Crystal	Case	Method	Remark	Log10 of the zero-point-corrected forward rate per second (at 125 °C)	Log10 of the zero-point-corrected forward rate per second (at 400 °C)
C dangling-bond center (C occupying an outermost-layer Si site, three back bonds to C) near the interface in model 4 of SiO2 on the (0001) and (000-1) faces of 4H-SiC	0.9 Å into the 4H-SiC from interface 1, the Si face, (0001), of 4H-SiC against SiO2, total charge 0, reaction: C-H → bare C + H in a nearby bond	HSE06 + transition-state theory with a kT/h prefactor	one path at one site in one model; this method missed its lab check	-44.7	-20.9